Formula & Space group & Case & Method & Remark & Result \\
\hline
lanthanum vanadium boride (La₂V₂B₃) & C2/m, no. 12 & - & PBEsol & - & density of states within about 0.2 eV of the Fermi level 0.602 states/eV per atom \\
Co-Pt-Ni-Cu compound CoPt₄Ni₂Cu & P4mm, no. 99 & - & EAM (force field) & - & lowest optical phonon at the zone centre (negative if imaginary) 49.81 cm⁻¹ \\
BaSrSc4O8 & P-31m & - & PBEsol & doubtful & hole mass (harmonic mean over directions) 2.855 m_e \\
CuPAsN & I2₁2₁2₁, no. 24 & - & r2SCAN & - & volume 15 Å³ per atom \\
ordered HfS₀.₆Se₁.₂Te₀.₂ & P3m1, no. 156 & - & N12 & - & density of states within about 0.4 eV of the Fermi level 0.181 states/eV per atom \\
hR24-WB₃ & R3̄m, no. 166 & - & SCAN+rVV10 & - & density of states within about 0.2 eV of the Fermi level 0.087 states/eV per atom \\
strontium bismuth selenide (Sr₃Bi₂Se₆) & R3̄m, no. 166 & uniaxial strain ε = -2.4% along [11̄00] & HSE06+D3(BJ) & - & calculated smallest direct gap 1.326 eV \\
PbVS3 & Cmc21 & spins alternating (100) planes & LC-ωPBE & - & largest spin moment on one atom 1.088 μB \\